Simulation summary

At the r2SCAN ΔSCF level, a Zn atom (neighbours O at 1.96, 1.97 and 1.98 Å; H at 1.64 Å; nearest metal Zn at 2.73 Å; 1.64 Å from the defect) at an O vacancy holding two H (charge 0; as two H on metals; the missing O was bonded to 1 Ga and 3 Zn; nearest metals Zn at 1.9 Å, Zn at 2.0 Å, Zn at 2.5 Å, Ga at 3.2 Å and Zn at 3.3 Å) in amorphous oxide with a metal composition of In:Ga:Zn = 2:1:3 (remark: not checked against measurements; a learned potential made the glass) shows an EB(Zn 2p) − ⟨EB(Zn 2p, defect-free film)⟩ of -0.13 eV. According to HSE06, a Hf atom (bonded to 7 O at 2.08 to 2.36 Å; 2.0 Å from the defect's centre; 6.8 Å into the amorphous HfO2 from the interface) at an O vacancy (charge +2; 5.3 Å into the amorphous HfO2 from the interface) in a stack of HfO2 on Si(001) (remark: one small model of the interface; includes a wider rearrangement of the stack; atoms move off their sites; the defect has rebonded away from its first site) has a q_IAO(Hf) in the ground state of 1.61 e. According to r2SCAN, Ti substituting for Al at the coincidence interface of Al3Sc(111) with Ti-terminated TiN(111) (substituting for Al 3.6 Å from the interface plane, one solute atom per 0.87 nm², matched at 1:4 surface cells, rotated by 0°, TiN strained by -3.4% and -3.4%) (remark: not checked against measurements; an idealized interface, with no sites tried inside the TiN) has a solute binding energy relative to a substitutional site in bulk Al3Sc, negative if bound of -0.05 eV. According to HSE06, S incorporated on the O sublattice in ZrSiO4 [I41/amd] (remark: this charge state isn't settled) has a shortest S–O bond length, q = +4 of 1.61 angstrom, a Δr(S) from the lattice site, q = +4 of 1.08 angstrom, a shortest S–O bond length, q = +2 of 1.67 angstrom, a Δr(S) from the lattice site, q = +2 of 0.79 angstrom, a shortest S–Si bond length, q = 0 of 2.00 angstrom and a Δr(S) from the lattice site, q = 0 of 0.33 angstrom. According to ωB97X-D3(BJ), the precursor complex in the gas-phase ligand metathesis of AlF3 with SiH(CH3)3 giving AlHF2 and SiF(CH3)3 (singlet) has an entropy relative to the separated reactants at 298 K and 1 bar of -136.7 J/(mol K), a r_Al–Si (extra reactant–reactant bond) of 2.98 angstrom, an order of the additional aluminum-silicon bond between the two reacting species from Mayer analysis of 0.17 and a q_Hirshfeld (first reactant fragment) of -0.28 e. At the ωB97M-V//r2SCAN+rVV10 level, the reaction Ga(C2H5)3(g) + H* → Ga(C2H5)2* + C2H6(g) (exchange with a surface group; the molecule's C atom bonds to the surface group's H atom, and the rest of the molecule stays on the surface) at a surface N atom on InN(000-1) surface with hydrogen adatoms (H on three top atoms in four, 1.30 nm² cell) (remark: not checked against measurements) shows an adsorption energy before reaction (negative if bound) of -2.10 eV, a reaction energy from separated reactants to separated products of -0.91 eV, a pre-desorption reaction energy, from separated reactants to adsorbed products of -1.25 eV and a desorption energy E_des (gaseous product) of 0.34 eV. At the r2SCAN level, an extra Co atom in amorphous ZrSiO4 (charge +1, Fermi level at mid-gap, mean over cells' lowest sites) (remark: not checked against measurements; a learned potential made the glass) shows an E_sol vs. bulk Co of 0.70 eV and a formation energy with μ_Co set to the energy of an isolated Co atom of -3.92 eV. At the r2SCAN ΔSCF on r2SCAN+rVV10 geometries level, an O atom (in C10H9Co2O4; bonded to C; O-C 1.17 Å; one of 2 alike) of reacted dicobalt hexacarbonyl tert-butylacetylene (split into C10H9Co2O4 (on Ir), 2 × CO (on Ir) and H (on Ir)) on bare Ir(111) (coverage 0.63 per nm²) (remark: not checked against measurements; other products may be lower) shows a ΔEB(O 1s) + Φ(adsorbate-free surface), relative to gaseous Co2(CO)6(HC≡CtBu), O bonded to C of -3.02 eV, an initial-state part of the O 1s shift (relative to O bonded to C in gaseous CCTBA, after adding the adsorbate-free surface's work function) of -0.48 eV and a final-state (screening) part of the O 1s shift (relative to O bonded to C in gaseous CCTBA, after adding the adsorbate-free surface's work function) of -2.54 eV. According to HSE06 on r2SCAN geometries, an O atom (bonded to 3 In and 1 Ga; 3.27 Å from the defect) at an O vacancy (charge 0; the missing O was bonded to 4 In; nearest metals In at 1.6 Å, In at 2.2 Å, In at 2.2 Å, In at 2.6 Å and In at 3.6 Å) in amorphous indium-gallium oxide (2:1 In:Ga) (remark: such values missed their lab check; a learned potential made the glass; the sign means little, as η is near 1) has a ¹⁷O C_Q of -0.85 MHz. At the LAK on r2SCAN geometries level, InSb (F-43m) with S on 3.12% of the Sb sites (4.5×10²⁰ cm⁻³) (periodic array of neutral dopants, at the undoped r2SCAN+rVV10 lattice, no spin-orbit coupling) (remark: the same calculation in HSE06 missed its lab check; the sampled k-points may miss some valleys) shows an optical (conductivity) effective mass of electrons of 0.190 mₑ and an unscreened plasma frequency of 1.81 eV. According to PBE0-D3(BJ)//ωB97X-D3(BJ), the gas-phase ligand-exchange reaction GeCl4 + In(CH3)3 → GeCl3CH3 + In(CH3)2Cl (remark: not checked against measurements) has a reaction enthalpy ΔHr (298 K) of -114.5 kJ mol⁻¹. At the r2SCAN+rVV10 level, the reaction Si-O + CH3OH → Si-OCH3 + H-O of one molecule with one Si-O bond in Si28B6P4O75 model of BPSG with three B and two P for every 14 Si (at one 1.66 Å bond picked for a low transition state, with the attacked Si bonded to 4 O, and the leaving O to 1 P and 1 Si at an angle of 123° to the bond) (remark: barely checked against measurements; the glass is a bond-switching model; other bonds change too; probably about 0.2 eV too low, to judge by coupled cluster on molecules; includes a lasting rearrangement of the glass; a higher saddle may lie on the way) shows an E(TS) − E(free molecule) − E(empty glass) of 0.02 eV. According to LDA, a bilayer of α-In2Se3-type Al2Se3 (fourfold side down) on α-In2Se3-type Al2Se3 (fourfold side up) sliding from AcBbA BcCaB to AcBbA CaAbC stacking (sites lettered from the bottom, anions in capitals) (remark: not checked against measurements; the LDA lacks long-range dispersion) has an energy per unit area required to separate the layers of 8.23 meV/Å^2. According to LAK on r2SCAN geometries, an In atom (with a share of the trapped electrons; neighbours O at 2.11, 2.22 and 2.59 Å; nearest metal Zn at 2.64 Å; 3.1 Å from the defect) at interstitial H (charge -1; as a hydroxyl; nearest metals In at 2.6 Å, In at 2.6 Å, Ga at 2.7 Å, Ga at 2.8 Å and Ga at 3.0 Å) in amorphous oxide with a metal composition of In:Ga:Zn = 1:2:1 (remark: such values missed their lab check, which had only other elements; a learned potential made the glass; metals trap two of the electrons, and in HSE06 such forms are almost never as stable as charge +1; includes a lasting rearrangement of the glass) has a C_Q(¹¹⁵In) of -532 MHz and an EFG tensor asymmetry of 0.69. At the HSE06 level, Zn incorporated on the Mg sublattice in MgO (charge +1, spin 1/2, about D2h symmetry, nucleus: O with 1 Zn at 2.07 Å and 5 Mg at 2.11 to 2.16 Å, 2.9 Å from the atom with the most spin, mean of 2 alike) shows a p-orbital spin population in the atom's PAW sphere of 0.114 electrons. According to r2SCAN with half a core hole, an O atom (neighbours Ga at 1.90 Å (which has 5 O), In at 2.15 Å (6 O), Zn at 2.20 Å (5 O), In at 2.27 Å (5 O)) in amorphous oxide with a metal composition of In:Ga:Zn = 3:2:1 (defect-free, quenched sample 3, 1 eV broadening, energy scale calibrated to ZnO's measured peak) (remark: not checked against measurements; a learned potential made the glass) has an absolute height of the 1st of 4 peaks in the oxygen K-edge absorption spectrum of 1.25 Mb, a cross section at the 2nd of 4 maxima in the O K-edge NEXAFS of 0.76 Mb, an O K-edge XAS peak height (absolute cross section, 3rd of 4 peaks) of 0.73 Mb and an oxygen K-edge X-ray absorption cross section at peak 4 of 4 of 0.52 Mb. According to rev-vdW-DF2, the decomposition of adsorbed RuCl2(CO)3 to adsorbed RuCl2(CO)2 and CO over the ruthenium (0001) surface with 7.9 preadsorbed CO per square nanometer (1.02 nm² cell) has a Ru-C bond length in the transition state (breaking bond) of 2.58 angstrom, a ν‡ (magnitude of the imaginary frequency, fixed slab) of 139 1/cm, a Bader charge on the adsorbate in the transition state (net) of -1.18 e and a ZPE correction to the forward barrier of -0.06 eV. According to PBEsol on rescaled r2SCAN geometries, (100) cleavage of CuPd [Pm-3m] (cut between atomic planes 1.49 Å apart, with Cu outermost on one side and Pd on the other) (remark: not checked against measurements) has a relaxed work of separation W_sep in the 1×1 surface cell (both surfaces combined) of 4.05 J m-2, a sum of the unrelaxed surface energies of the two cleavage faces (γ1 + γ2) of 4.08 J m-2 and a rigid-block cohesive strength estimated at the separation of maximum traction in r2SCAN of 25.6 GPa. According to transition-state theory on rev-vdW-DF2//r2SCAN+rVV10, the etch step (*C)SiH3 + *Si-H → *C-*Si + SiH4(g), where the two that stay were already bonded before the step (SiH4 leaving, with a neighbour's H; once the site has reacted with 2 H2) on (0001) face of 4H-SiC with one hydrogen atom bonded to every surface silicon atom (0.98 nm² cell) (remark: r2SCAN+rVV10 missed its lab check on barriers; on the hexagonally stacked one of this polytype's two terraces) has a log₁₀[k(25 °C)/s⁻¹] for the barrier-crossing step of -5.3, a log₁₀[k(250 °C)/s⁻¹] for the barrier-crossing step of 2.8 and a log₁₀[k(600 °C)/s⁻¹] for the barrier-crossing step of 7.2. At the level of a collision-limit estimate on ωB97M(2)//PBE0-D3(BJ), the gas-phase reaction MnCp(CO)2(NCMe) → MnCp(CO)(NCMe) + CO (NCMe: acetonitrile) (remark: not checked against measurements; far from the other functionals) shows a log10(k∞,max/s⁻¹) at 200 °C of -10.1 and a log10(k∞,max/s⁻¹) at 400 °C of -1.4. At the r2SCAN level, the polar Pca2₁ phase of HfO2 with 12.5 cat.% Ti (clamped to the polar phase's (001) plane at 0% biaxial strain, in its own lowest orientation, one quasi-random Hf28Ti4O64 cell) (remark: not checked against measurements) shows a smallest pseudocubic lattice constant of 4.990 angstrom, a middle pseudocubic lattice parameter of 5.035 angstrom and a maximum pseudocubic lattice parameter of 5.239 angstrom. At the PBEsol level, InAs [F-43m] (in biaxial tension in (100), equal strains in the plane, free along its normal) (remark: not checked against measurements) shows an ideal biaxial tensile strength σid (first peak in true stress) of 6.58 GPa and a nominal equibiaxial strain at the stress maximum of 15.5 %. At the r2SCAN+rVV10 level, a freestanding Hf0.5Zr0.5O2 membrane with (100) faces and 6 cation layers, derived from the polar oIII polymorph (Pca2_1) (polar axis c, Hf and Zr in alternate planes, 1×2 cell, bare, doped with 2 Dy for Hf and 1 O vacancy per 51 Å² cell, dopants in the middle layers) (remark: not checked against measurements; the doped film is only metastable; includes a rearrangement of a face; its sign can depend on which middle layer the dopants took) shows a vacuum-level shift on doping at the face where the level was initially higher minus that at the face where it was initially lower of -0.42 eV. At the transition-state theory on PBEsol level, a single Cu adatom at an A step (with a square microfacet) of Zr(0001) (remark: the same calculation in r2SCAN+rVV10 missed its lab check on barriers) shows a hop frequency per pathway along the bottom of the step at 25 °C of 480000 s⁻¹, a hop frequency per pathway along the bottom of the step at 100 °C of 1.1e+07 s⁻¹, a hop frequency per pathway along the bottom of the step at 250 °C of 4.1e+08 s⁻¹ and a hop frequency per pathway along the bottom of the step at 400 °C of 3e+09 s⁻¹.